DFT results

Within rev-vdW-DF2, the band of the bend of CH bonded to two C and Ir (the highest in wavenumber of 5 such; 3 modes per cell) at the reacting site after the step O-H* + Ir(MeCp)(chd) → O-Ir(chd)* + MeCpH (chd = 1,3-cyclohexadiene) on hydroxylated α-cristobalite SiO2(101) (single silanols, 4.9 OH/nm²) (computational cell 1.6 nm² in area) (remark: not checked against measurements; the product may have lower forms) is found to have an IR intensity per cell with the field normal to the surface of 3.2 km/mol.
An O atom (bonded to 4 Zn; 3.11 Å from the defect) at an O vacancy (charge +2; the missing O was bonded to 4 Zn; nearest metals Zn at 2.0 Å, Zn at 2.2 Å, Zn at 2.6 Å, Zn at 2.9 Å and Zn at 3.3 Å) in amorphous Ga-Zn oxide (Ga:Zn = 1:5) was studied in HSE06 on r²SCAN geometries (remark: such values missed their lab check; a learned potential made the glass), where its C_Q(¹⁷O) equals -2.46 MHz.
An ordered monolayer of the phosphonic acid C18H39O3P (R-PO(OH)2 → RPO3H* + H*, R = octadecyl, H* on a surface anion) on adsorbate-free rutile-type TiO2(110) (packing density 3.49 molecules/nm², 2 per supercell) was studied in BEEF-vdW on rev-vdW-DF2 geometries (remark: this kind of calculation missed its lab check; sensitive to the slab's thickness; such changes were mostly too negative; protons moved, so the layer isn't quite the equation's product), where its WF shift vs. uncoated substrate (flat-band vacuum-level step) equals -1.35 eV.
An In atom (bonded to 6 O; 3.88 Å from the defect) at an O vacancy with one H 3.3 Å away (charge -1; as H on metal; the missing O was bonded to 3 In; the metals nearest to the vacant site are In at 1.4 Å, In at 1.9 Å, In at 2.3 Å, In at 3.1 Å and In at 3.8 Å) in In2O3 with an amorphous structure was studied in DFT-r2SCAN (remark: not checked against measurements; a learned potential made the glass; metals trap two of the electrons, and in HSE06 such forms are almost never as stable as charge +1; without the cell's charged background, about 0.2 eV higher per unit of positive charge; with the core hole its sign may differ), where its ΔEB(In 1s, initial state) with respect to the pristine-film In average equals -0.26 eV and its ΔEB(In 1s, initial state) with respect to the same site in the defect-free cell equals -0.10 eV.
Mg on Ga's site next to a vacancy of Ga in zinc-blende GaP in F-43m (in its lowest form at each charge) was studied in DFT-HSE06 (remark: the pair may not be bound; not checked against measurements), where its formation enthalpy change ΔHf of the defect (q = -3, EF = E_VBM) at -1.5% hydrostatic volumetric strain equals -69 meV, its formation enthalpy change ΔHf of the defect (q = -3, EF = E_VBM) at +1.5% hydrostatic volumetric strain equals 24 meV, its formation energy shift for q = -3 at EF = EV under -2% in-plane biaxial strain on (001), energetically preferred orientation equals -524 meV, its formation energy shift for q = -3 at EF = EV under +2% in-plane biaxial strain on (001), energetically preferred orientation equals -461 meV, its ΔE_form (-1% strain, uniaxial stress ∥ [110], q = -3, EF at VBM, most stable orientation) equals -294 meV and its ΔE_form (+1% strain, uniaxial stress ∥ [110], q = -3, EF at VBM, most stable orientation) equals -113 meV.
Within DFT-r2SCAN, an extra La atom in amorphous Ta4N (relaxed from the largest voids, mean over sites) (remark: a learned potential made the glass) is found to have a net Bader charge on La in the relaxed resting position of 0.84 e, a Bader volume of La at its equilibrium site of 20.2 Å³, a magnetic moment of La at its equilibrium site of 0 μB and a dNN of La at its relaxed site of 2.56 angstrom.
Within HSE06 ΔSCF, an added Hf atom (bonded to 6 O at 2.02 to 2.17 Å; 2.0 Å into the amorphous InGaZn4O7 from the interface) at Hf on Zn's site with added H (charge +3; 3.5 Å into the amorphous InGaZn4O7 from the interface) in a stack of amorphous HfO2 on amorphous InGaZn4O7 (remark: atoms' shifts narrowly missed their lab check; one small model of the interface; includes a wider rearrangement of the stack; the frozen core made Hf's shifts 21% too large in test molecules; includes this model's interface dipole) is found to have a Hf 4f core-electron binding energy shift (ΔCEBE), zeroed at the interior average of the amorphous HfO2 film without the defect of 0.32 eV.
An O atom (bonded to 1 In and 2 Zn; to 2 In and 2 Zn without the defect; 3.85 Å from the defect) at interstitial H (charge -1; as a hydroxyl; nearest metals Ga at 2.4 Å, Zn at 2.5 Å, In at 2.6 Å, In at 2.8 Å and In at 2.9 Å) in a-InGaZnO (In:Ga:Zn = 3:1:1) was studied in DFT-r2SCAN (remark: such values missed their lab check; a learned potential made the glass; it may ionize in a larger cell; metals trap two of the electrons, and in HSE06 such forms are almost never as stable as charge +1; includes a lasting rearrangement of the glass; the sign means little, as η is near 1), where its C_Q(¹⁷O) equals 1.90 MHz and its quadrupolar asymmetry equals 0.98.
inward P diffusion at Ru(10-11) (1.5 P·nm⁻², most stable surface site → most stable 2.15–4.3 Å subsurface site) was studied in rev-vdW-DF2 + harmonic transition-state theory (remark: not checked against measurements; the saddle leads to a state with a displaced host atom), where its rate constant at 200 °C expressed as log₁₀(k/s⁻¹) equals -50.5, its rate constant at 300 °C expressed as log₁₀(k/s⁻¹) equals -39.5 and its rate constant at 400 °C expressed as log₁₀(k/s⁻¹) equals -31.8.
The nitrogen-silicon pair (NO–SiAl) in rhombohedral LaAlO3 (charge +1, C1 symmetry, atom: the defect's N, with 1 Si, 1 Al and 3 La as neighbours) was studied in HSE06 at r²SCAN's lattice, where its largest wavenumber from the one-atom partial Hessian (rest of the lattice frozen) equals 641 1/cm.
Within DFT-HSE06, the scandium-vacancy pair (ScAl–VAl) in wurtzite AlN (net charge 0, electron spin 3/2, roughly Cs local symmetry) is found to have a spin population summed over all Al atoms of 0.02 electrons, a spin population summed over all N atoms of 2.99 electrons and a spin population summed over all Sc atoms of -0.01 electrons.
Cl-doped ZnTe (F-43m, 5.6×10²⁰ cm⁻³, 3.12% of Te sites substituted) (non-SOC calculation, ordered array of charge-neutral dopants, undoped r2SCAN+rVV10 cell parameters) was studied in DFT-r2SCAN (remark: not checked against measurements; its carriers are neither clearly free nor bound), where its doping-induced valence band edge shift (aligned at the host cores) equals -0.073 eV, its spectral weight retained by the valence band edge equals 95 % and its percentage contribution of chlorine to the valence band maximum (VBM) equals 0.5 %.
Within PBE0-D3(BJ)/SMD//B3LYP-D4 with no outer waters, the solution-phase reaction C2H5NO2 + [Ge(C2H4NO2)(OH)5]²⁻ → H2O + [Ge(C2H4NO2)2(OH)4]²⁻ (solvent: water) (ligand, in any protonation state: glycinate) (remark: not checked against measurements, and ωB97M-V/SMD's mean absolute error on binding constants is 9.3 log units) is found to have a decadic logarithm of Keq at 25 °C of 2.3.
(V_O + H) near the interface of amorphous SiO2 with overlying monoclinic HfO2(001) (0.6 Å from interface 1 on the amorphous SiO2 side) was studied in TASK (remark: one site in one model; a metastable level in HSE06; the passivant doesn't stay bonded at the defect; the same calculation in HSE06 missed its lab check), where its +2/+1 transition energy with respect to the valence-band top of monoclinic HfO2 equals 1.20 eV.
Within RPBE//rev-vdW-DF2, the reaction Sc(cyclo[CCHCHCHCH])* → Sc* + cyclo[CCHCHCHCH]* on Sc/Si-terminated ScSi(010) (axes c < a < b) (remark: this method puts whole depositions too far uphill) is found to have a surface reaction energy ΔE, each adsorbate in its own cell of 1.32 eV.
Within DFT-PBEsol, N diffusion along the Mo(110)/Ti-terminated TiN(111) coincidence interface (near-coincidence 14:13 cell, rotated through 0.8°, TiN layer under 0.2% and -2.7% in-plane strain) (remark: the same calculation in r2SCAN missed its lab check; an idealized interface) is found to have a solute segregation energy from the preferred site in bulk molybdenum (negative for binding) of -2.74 eV.
Within LAK on r²SCAN geometries, an O atom (bonded to 3 Ga at 1.83 to 1.91 Å) in amorphous Ga2O3 (defect-free, quenched sample 8) (remark: such values missed their lab check; a learned potential made the glass) is found to have a C_Q(¹⁷O) of 5.31 MHz.
Within RPBE//r²SCAN+rVV10, the removal of one surface atom as SiI(g) on 4H polytype SiC(11-20), adsorbed I coverage 3.7 nm⁻² on the initially clean surface (periodic surface cell, 1.07 nm² in area) (remark: not checked against measurements; an upper bound) is found to have a lowest-energy removal cost among the sites examined, any ligands taken off the surface of 6.90 eV.
the wet chemical oxidation of the Al-Sb bond in AlSb (cluster model AlCl2(H2O)-SbH2) by aqueous H2O2 (stepwise oxidation mechanism, 3 additional explicit waters, etchant concentration 1 mol/L) was studied in ωB97M-V/SMD//B3LYP-D4 (remark: this method missed its lab check; the metal has fewer neighbors than in many solids, so may react far more easily than its film; the metal may hold too few waters; ωB97M-V's barriers on metals are below measured ones), where its in vacuo electronic energy contribution to the free energy of activation at 25 °C equals -73.3 kJ mol⁻¹, its continuum solvation contribution to ΔG‡ at 25 °C equals 60.1 kJ mol⁻¹, its contribution of the zero-point energy change to the free energy of activation at 25 °C equals 0.6 kJ mol⁻¹, its thermal contribution to the activation enthalpy (excluding zero-point energy) at 25 °C equals -1.7 kJ mol⁻¹ and its −TΔS‡ at 25 °C equals 58.3 kJ mol⁻¹.
The fluorine-magnesium pair (FN–MgGa) in α-GaN (charge 0, spin 1/2, about C1 symmetry, nucleus: N with 4 Ga at 1.94 to 1.95 Å, 1.95 Å from the atom with the most spin) was studied in DD-PBE0 on HSE06 geometries (remark: this charge is never the stable one), where its ¹⁴N isotropic hyperfine coupling constant equals 26.7 MHz, its axial part b of the ¹⁴N hyperfine interaction (A∥ = a_iso + 2b) equals 2.92 MHz, its ¹⁴N nuclear quadrupole coupling constant equals -0.21 MHz and its local spin population from Voronoi analysis equals 0.065 electrons.
Within DFT-r2SCAN, the silicon-oxygen pair (Si_{Hf}–O_{i}) in hafnium zirconium oxide (HfZrO4) in Pc, no. 7 (polar orthorhombic phase, Hf and Zr in alternate (001) planes, charge -2, at a 3-fold site of O, C1 symmetry, local vibrational mode: the highest of 3 found about its light atoms, mainly a stretch of Si-O) (remark: its lab check passed, but had no case like this) is found to have a harmonic wavenumber of 862 1/cm, a harmonic vibrational frequency with ¹⁸O substituted for ¹⁶O at the defect O atom of 839 1/cm and a harmonic LVM frequency ω with ³⁰Si instead of ²⁸Si as the defect Si atom of 855 1/cm.
the CHCHCCH(O)CH2CH2CC/Ir(100) adsorption system was studied in optB88-vdW//rev-vdW-DF2 (remark: the same calculation in rev-vdW-DF2 missed its lab check), where its formation energy relative to CH4(g), H2O(g) and H2(g) equals 6.21 eV.
Within PBE0-D3(BJ)/SMD//B3LYP-D4, HF2⁻ attack, with NH4⁺, on the Si-Si bond of Si(OH)F-Si in water, at an edge site of a ten-atom Si cluster capped with H that models a Si(100) surface (reactants plus 3 explicit H2O, preformed etchant complex conc. 1 M, associative mechanism) (remark: this method missed its lab check) is found to have a relative Gibbs energy of the pre-reactive complex (25 °C, separated reactants as zero) of 10.3 kJ mol⁻¹, a Gibbs free energy of the first transition state (Si-F bond formation and 2 H transfers) relative to the separated reactants at 25 °C of 40.9 kJ mol⁻¹, a free-energy difference at 25 °C (first intermediate, an adduct, minus separated reactants) of 18.5 kJ mol⁻¹, a free energy of the second transition state (Si–Si bond breaking) with respect to the isolated reactants at 25 °C of 47.1 kJ mol⁻¹, a Gibbs energy of the 2nd intermediate with respect to the infinitely separated reactants at 25 °C (bond ruptured, new group attached to the centre) of 35.7 kJ mol⁻¹ and a Gibbs free energy of the product complex relative to the separated reactants at 25 °C of -77.3 kJ mol⁻¹.
Within optB88-vdW on rev-vdW-DF2 geometries, an ordered monolayer of the amine C4H11N (R-NH2 → RNH2*, R = butyl) on bare (110)-oriented copper surface (packing density 3.72 molecules/nm², 1 per supercell) (remark: this kind of calculation missed its lab check; such changes were mostly too negative; noisy by about 0.05 eV; a thicker slab binds a little more weakly) is found to have a work function change upon coating of -2.08 eV.